| compound | symmetry | system | functional | result |
|---|---|---|---|---|
| Cu2Sb | P4/nmm | (001) surface, 6.2 Å film | DFT-PBE | mean nearest-neighbour (NN) spacing 2.616 Å; separation of the film's two opposite outermost atomic planes 3.986 Å; minimum interatomic distance 2.508 Å |
| trigonal YAgSe₂ | P3m1 | (112̄0) face, 4.1 Å film | DFT (LDA) | mean nearest-neighbour (NN) spacing 2.577 Å; separation of the film's two opposite outermost atomic planes 2.671 Å; minimum interatomic distance 2.528 Å |
| orthorhombic CdZnO₂ | Pmc2₁ | (010) face, 6.1 Å film | DFT-PBE | mean nearest-neighbour (NN) spacing 1.996 Å; separation of the film's two opposite outermost atomic planes 4.070 Å; minimum interatomic distance 1.943 Å |
| rhombohedral GeSb₂Se₂Te₂ | R3m | sheet, 2 layers | rev-vdW-DF2 | mean nearest-neighbour (NN) spacing 2.872 Å; distance between the outermost atomic planes 24.16 Å; mean layer spacing 13.45 Å |
| rhombohedral Li₅Sn₂ | R3̄m | (0001) face, 19.8 Å film | DFT-PBE | mean nearest-neighbour (NN) spacing 2.828 Å; separation of the film's two opposite outermost atomic planes 19.32 Å; minimum interatomic distance 2.776 Å |
| trigonal LaYO₃ | P3̄m1 | (112̄0) face, 3.8 Å film | DFT-r2SCAN | mean nearest-neighbour (NN) spacing 2.183 Å; separation of the film's two opposite outermost atomic planes 2.128 Å; minimum interatomic distance 2.121 Å |
| ZrTaB2 | R-3m | (10-10) surface, 3.9 Å film | DFT-PBE | mean nearest-neighbour (NN) spacing 2.181 Å; separation of the film's two opposite outermost atomic planes 2.491 Å; minimum interatomic distance 1.913 Å |
| monoclinic GeSiN₂O | Cc | (010) face, 11.4 Å film | DFT-PBE | mean nearest-neighbour (NN) spacing 1.697 Å; separation of the film's two opposite outermost atomic planes 10.07 Å; minimum interatomic distance 1.623 Å |
| monoclinic HfSn₂Se₆ | C2/m | sheet, 2 layers | PBE+D3(BJ) | mean nearest-neighbour (NN) spacing 2.700 Å; distance between the outermost atomic planes 9.307 Å; mean layer spacing 6.087 Å |
| L21 Co₂ZrGa | - | (110) face, 6.3 Å film | DFT-PBEsol | mean nearest-neighbour (NN) spacing 2.492 Å; separation of the film's two opposite outermost atomic planes 4.366 Å; minimum interatomic distance 2.413 Å |
| rhombohedral Hg₂PBr | R3m | sheet, 1 layer | PBE+D3(BJ) | mean nearest-neighbour (NN) spacing 2.578 Å; distance between the outermost atomic planes 4.025 Å; cell parameter a 4.338 Å |
| monoclinic Sr₂MgB₂O₆ | C2/m | (100) face, 3.9 Å film | DFT-PBEsol | mean nearest-neighbour (NN) spacing 1.649 Å; separation of the film's two opposite outermost atomic planes 3.785 Å; minimum interatomic distance 1.366 Å |
| PbSrNb2O6 | I-42m | (100) surface, 11.5 Å film | DFT-PBE | mean nearest-neighbour (NN) spacing 2.087 Å; separation of the film's two opposite outermost atomic planes 11.63 Å; minimum interatomic distance 1.851 Å |
| beta-PtI2 | P21/c | (010) surface, 12.8 Å film | DFT-PBEsol | mean nearest-neighbour (NN) spacing 2.578 Å; separation of the film's two opposite outermost atomic planes 10.80 Å; minimum interatomic distance 2.525 Å |
| wurtzite ZnS | - | (112̄0) face, 5.7 Å film | DFT-PBEsol | mean nearest-neighbour (NN) spacing 2.264 Å; separation of the film's two opposite outermost atomic planes 4.024 Å; minimum interatomic distance 2.237 Å |
| orthorhombic ZrTi₄N₅ | Immm | (001) face, 15.1 Å film | DFT-PBEsol | mean nearest-neighbour (NN) spacing 2.065 Å; separation of the film's two opposite outermost atomic planes 13.60 Å; minimum interatomic distance 1.970 Å |
| orthorhombic HfSnO₄ | Cmmm | (010) face, 6.8 Å film | DFT-PBEsol | mean nearest-neighbour (NN) spacing 1.991 Å; separation of the film's two opposite outermost atomic planes 6.432 Å; minimum interatomic distance 1.926 Å |
| Nb₂SC MAX phase | P6₃/mmc | (112̄0) face, 8.2 Å film | DFT-PBEsol | mean nearest-neighbour (NN) spacing 2.234 Å; separation of the film's two opposite outermost atomic planes 6.990 Å; minimum interatomic distance 2.104 Å |
| L12 FeNi3 | Pm-3m | (111) surface, 8.1 Å film | DFT-PBEsol | mean nearest-neighbour (NN) spacing 2.414 Å; separation of the film's two opposite outermost atomic planes 5.972 Å; minimum interatomic distance 2.391 Å |
| B19 TiPt | - | (100) face, 6.9 Å film | DFT-PBEsol | mean nearest-neighbour (NN) spacing 2.659 Å; separation of the film's two opposite outermost atomic planes 4.656 Å; minimum interatomic distance 2.615 Å |
| rutile (TiO₂) | - | (001) face, 5.9 Å film | DFT-PBEsol | mean nearest-neighbour (NN) spacing 1.794 Å; separation of the film's two opposite outermost atomic planes 4.654 Å; minimum interatomic distance 1.773 Å |
| trigonal Cd₂SSe | P3m1 | (112̄0) face, 4.3 Å film | DFT-PBE | mean nearest-neighbour (NN) spacing 2.517 Å; separation of the film's two opposite outermost atomic planes 2.730 Å; minimum interatomic distance 2.483 Å |
| trigonal Ga₃P₂Sb | P3m1 | (112̄0) face, 4.0 Å film | DFT (LDA) | mean nearest-neighbour (NN) spacing 2.326 Å; separation of the film's two opposite outermost atomic planes 3.020 Å; minimum interatomic distance 2.269 Å |
| hexagonal TaMoCN | P6̄m2 | (112̄0) face, 5.4 Å film | DFT-PBEsol | mean nearest-neighbour (NN) spacing 2.089 Å; separation of the film's two opposite outermost atomic planes 4.322 Å; minimum interatomic distance 2.011 Å |